Simulation summary

Within DFT (r2SCAN), a substitutional rhenium impurity at the titanium site (Re<sub>Ti</sub>) in antiferrodistortive STO (charge +3, atom: O with 1 Re at 1.87 Å, 1 Ti at 2.13 Å and 4 Sr at 2.75 to 2.93 Å, 1.9 Å from the defect) is found to have a ground-state Bader charge of O of -1.16 e and a change in O Bader charge relative to the perfect crystal of 0.15 e.
Within rev-vdW-DF2//r²SCAN+rVV10, initially unpassivated GaAs(110) with oxygen adsorbed to an areal density of 4.4 atoms/nm² (1.35 nm² cell) (remark: a rebuilt layer, which a real surface needn't reach; r2SCAN+rVV10 missed its lab check on level shifts) is found to have a ΔV<sub>vac</sub> relative to the unmodified surface, referenced to the bulk-like potential in the slab interior of 0.06 eV.
Within DFT (r2SCAN), an unsupported (111) film with a thickness of 1.91 nm, made of tantalum nitride in Fm-3m (15 atomic layers, both faces Ta-terminated) is found to have a g(E<sub>F</sub>), electronic density of states per atom at the Fermi level of 0.400 states/(eV atom).
Fe on Ga's site next to Li on Ga's site in beta-Ga2O3 in C2/m (charge 0, spin 5/2, on the Ga site with 4 O at a mean 1.84 Å and the Ga site with 6 O at a mean 2.00 Å, about C1 symmetry, nucleus: Ga with 6 O at 1.93 to 2.07 Å, 4.68 Å from the atom with the most spin) was studied in r²SCAN on HSE06 geometries (remark: the isotropic part lacks core polarization; in a test radical the isotropic part was over 25% off the all-electron value), where its ⁶⁹Ga isotropic hyperfine coupling equals -13.8 MHz and its ⁶⁹Ga anisotropic hyperfine parameter b (A∥ = a + 2b) equals -0.27 MHz.